Computed values

At the GLLB-SC level, an antimony substitutional on phosphorus (site 1 of 3) in As<sub>4</sub>P<sub>3</sub>Cl<sub>3</sub> in Pc (1 out of 12) shows a calculated largest eigenvalue gap in the neighborhood of the Fermi level of 1.114 eV and a calculated energy gap between occupied and unoccupied states of 1.114 eV.
According to PBE+D4, CaN<sub>2</sub>(100) in I4/mmm (d<sub>slab</sub> = 8.9 Å) (remark: doubtful: it includes the strain energy of another functional's geometry) has a surface formation energy of 0.78 J m-2.
When GaP (F-43m) is measured, the ionisation energy is 5.83 eV (photothreshold). According to GGA-PBE, the (10-10) surface of wurtzite GaP in P63mc (13.4 Å film) has an IP of 5.22 eV.
At the BLYP level, hexagonal NiSe(10-10) (d<sub>slab</sub> = 9.5 Å) shows a workfunction of 4.90 eV.